{"compound": "VHfS4", "space_group": "P-3m1", "system": "Ga-on-vanadium substitution (Ga_V), 1 in 6", "method": "HSE06+D3(BJ)", "energy of substitution [eV]": 2.17}
{"compound": "ordered Mg0.2Zn0.8Sc", "space_group": "P4/mmm", "system": "Ta-on-Sc substitution (TaSc) (site 3 of 3), 1 in 20", "method": "DFT-PBEsol", "energy of substitution [eV]": 1.45}